{"formula": "L21 Co2TaGa (110)", "case": "Co2TaGa termination above Co2TaGa", "xc": "DFT-r2SCAN", "site-projected magnetic moment of the outermost Co atoms [μ_B]": 0.91}
{"formula": "SrAl4O7 (strontium dialuminate)", "sg": "C2/c", "xc": "r²SCAN with HSE06 band edges", "remark": "only lower bounds", "p-type pinning energy E_pin(p) − E_VBM [eV]": 0.59, "n-type pinning energy below the conduction band minimum [eV]": -0.36}
{"formula": "Bi2O2Te0.5Se0.5", "sg": "I4/mmm", "case": "random alloy", "xc": "DFT-HSE06", "remark": "The cell didn't keep the structure that is given, since the atoms of one kind of site moved 0.09 Å together, so its values are those of a distorted form", "calculated band gap Eg [eV]": 0.8}
{"formula": "CrSi", "sg": "P213", "case": "(110) surface, ending in half a plane of Si over Si and CrSi", "xc": "DFT-r2SCAN", "workfunction [eV]": 4.7, "lab value": "CrSi (P213): work function = 3.47 eV (298 K)"}